Calculated properties

Pt(MeCp)Me3 adsorbed on Si(100)-(2×1), with one NH2 and one H on each dimer, and every NH2 on the same side of the row, 0.85 intact molecules per nm²
functional: r2SCAN+rVV10
remark: not checked against measurements
adsorption energy (negative if bound): -0.67 eV

ScCp3 adsorbed on Al/Sc-terminated Al3Sc(111) precovered with 6.9 CH3 per nm², 2.03 nm² cell
functional: optB88-vdW//rev-vdW-DF2
remark: the same calculation in rev-vdW-DF2 missed its lab check on clean surfaces
adsorption energy (negative if bound): -0.84 eV

Co(iPr-amd)2 adsorbed on Si-terminated CoSi2(111) precovered with 4.0 I per nm², 1.49 nm² cell, iPr-amd: N,N'-diisopropylacetamidinate
functional: r2SCAN+rVV10//rev-vdW-DF2
remark: the same calculation in rev-vdW-DF2 missed its lab check on clean surfaces; may be bound too weakly, as this method favours another spin
adsorption energy (negative if bound): -1.19 eV

SiHCl3 adsorbate on Si-terminated NbSi2(10-12) bearing 16.3 F atoms nm⁻², simulation cell of 1.53 nm² in the surface plane
functional: optB88-vdW//rev-vdW-DF2
remark: the same calculation in rev-vdW-DF2 missed its lab check on clean surfaces; the surface itself rearranges; the layer has a lower arrangement that the search missed; may include a further rebuilding of the surface
adsorption energy (negative if bound): -0.44 eV

AlH(CH3)2 adsorbed on the Al-terminated RuAl(100) surface precovered with 14.9 Al atoms/nm², simulation cell of 1.07 nm² in the surface plane
functional: r2SCAN+rVV10//rev-vdW-DF2
remark: the same calculation in rev-vdW-DF2 missed its lab check on clean surfaces; the layer is metastable
adsorption energy (negative if bound): -1.72 eV
change in adsorption energy from the clean surface (positive if weaker): 0.52 eV

Ni(CH2CHCH2)2 on the Ni-terminated (100) surface of δ-Ni2Si (axes b < a < c) bearing 6.7 CH3 species per nm², simulation cell of 1.05 nm² in the surface plane
functional: r2SCAN+rVV10//rev-vdW-DF2
remark: the same calculation in rev-vdW-DF2 missed its lab check on clean surfaces
adsorption energy (negative if bound): -0.55 eV

Mo(CO)6 adsorbed on bare Ti(0001), coverage 0.84 per nm², intact
functional: r2SCAN+rVV10
remark: this method missed its lab check; may include a change of the slab's magnetic state; the slab's magnetism is unchecked; the slab's magnetism is probably much exaggerated; at best metastable, as a reacted form is lower in r2SCAN+rVV10
adsorption energy (negative if bound): -11.40 eV

Cl2 adsorbed on fluorinated bixbyite In2O3(111), with 3.4 bridging F per nm², coverage 0.56 per nm², intact
functional: r2SCAN+rVV10
remark: not checked against measurements
adsorption energy (negative if bound): -0.67 eV

SiH4 on the Co/Si-terminated (100) surface of CoSi at an initial PF3 coverage of 4.3 nm⁻², simulation cell of 1.17 nm² in the surface plane
functional: RPBE//rev-vdW-DF2
remark: the same calculation in rev-vdW-DF2 missed its lab check on clean surfaces
adsorption energy (negative if bound): -0.22 eV

(CH3)2NNH2 adsorbed on Ru(0001) precovered with 2.9 CH2CHCH2 per nm², 1.02 nm² cell
functional: r2SCAN+rVV10//rev-vdW-DF2
remark: the same calculation in rev-vdW-DF2 missed its lab check on clean surfaces
adsorption energy (negative if bound): -1.32 eV
change in adsorption energy from the clean surface (positive if weaker): 0.75 eV

HCOOH adsorbed on Mo(110) precovered with 4.5 N(CH3)2 per nm², 1.12 nm² cell
functional: RPBE//rev-vdW-DF2
remark: the same calculation in rev-vdW-DF2 missed its lab check on clean surfaces; the layer rearranges into a higher form than its reference, and a lower one may exist
adsorption energy (negative if bound): 0.34 eV
change in adsorption energy from the clean surface (positive if weaker): 1.01 eV

aniline adsorbed on fluorinated monoclinic ZrO2(001), with 7.5 bridging F per nm², 0.93 intact molecules per nm²
functional: RPBE-D3//r2SCAN+rVV10
remark: not checked against measurements
adsorption energy (negative if bound): -1.31 eV